| crystal | space group | system | theory | result | experiment |
|---|---|---|---|---|---|
| LiBa2HgPSF2 | P2221 | (210) surface | r2SCAN | surface energy 0.57 J/m2 | - |
| chalcopyrite CdGeAs2 | I-42d, no. 122 | - | r2SCAN | electronic permittivity by r2SCAN 15.62 | electronic permittivity 12.867 (chalcopyrite, along c) |
| W4PtC3 | P-6m2, no. 187 | dilute O impurity | r2SCAN | heat of solution of O on C's site -1.75 eV; heat of solution of O on C's site at saturation 1.40 eV; change of volume by one atom of O on C's site -0.3 Å³ | - |
| Sc3InO6 | Ibca, no. 73 | - | r2SCAN | net moment 0.00 μB/atom | - |
| Fe3Al2(010) slab | Pmmm, no. 47 | - | r2SCAN | surface energy 2.15 J/m2 | - |
| CsYTi2O6 | P4/mmm, no. 123 | - | r²SCAN+rVV10 | bulk modulus 89 GPa | - |
| Rb2Bi6O3S6Cl2 | P-1, no. 2 | - | r²SCAN+rVV10 | energy of formation -1.05 eV/atom | - |
| Y2Si2O7 | P21/m | (001) surface | r2SCAN | ionization energy 7.52 eV | - |
| GeBi4Br2 | R-3m, no. 166 | - | r²SCAN+D4 | shear modulus 16 GPa; Young's modulus 40 GPa | - |
| Na2Zn2Al7P9 | R3m, no. 160 | - | HSE06 | computed band gap 1.92 eV | - |
| BeZn2Si3As6 | Fdd2 | (010) surface | r2SCAN | surface energy 0.82 J/m2 | - |
| RbNb2O4 | Amm2, no. 38 | - | r2SCAN | energy of formation -2.57 eV/atom | - |
| Ba3Bi2Zn2Sc2O5 | I4/mmm | - | r2SCAN | computed band gap 0.11 eV | - |
| MgIr2Al | P4/mmm, no. 123 | - | r2SCAN | energy of formation -0.77 eV/atom | - |
| MgAl2SnN4 | I-4 | interstitial H | r2SCAN | binding energy of one added H atom -1.93 eV; volume that one added H atom takes up 7.2 Å³; change of the cell's net moment with one H atom added 1 μB | - |
| TiSi(P2O7)2 | P-3, no. 147 | - | r²SCAN+rVV10 | net moment 0.00 μB/atom | - |
| BaLu2O4 | Pnma, no. 62 | - | HSE06 | computed band gap 4.69 eV | - |
| ordered Sn0.125Ge0.5Si0.375(100) slab | P-43m, no. 215 | - | r2SCAN | surface energy 1.12 J/m2 | - |
| MoIn15Al16Sb32 | P-42m, no. 111 | - | HSE06 | computed band gap 0.62 eV | - |
| wurtz-stannite Li2CdSnS4 | - | neutral missing cadmium atom | r2SCAN | change of the net moment by a vacancy 0.00 μB | - |
| Mg2SnTe3(10-13) slab | P6_3/mmc, no. 194 | - | r²SCAN+rVV10 | surface energy 0.46 J/m2 | - |
| ordered GeTe0.5Se0.5(001) slab | P2/m, no. 10 | - | r2SCAN | ionization energy 4.50 eV | - |
| ordered Sn0.125Si0.875 | I-42m, no. 121 | - | r²SCAN+rVV10 | shear modulus 60 GPa; Young's modulus 147 GPa | - |
| NdBN2(01-12) slab | R-3c, no. 167 | - | r2SCAN | surface energy 1.39 J/m2 | - |